Calculated properties

Within Boltzmann equation in r2SCAN, Gd₂GeO₅ (space group P2₁/c, #14) is found to have an off-diagonal fraction κ_OD/κ_L at room temperature (BTE, r2SCAN) of 21.63 % and a mean fractional phonon linewidth ⟨Γ/ω⟩ at room temperature from r²SCAN of 2.9 %.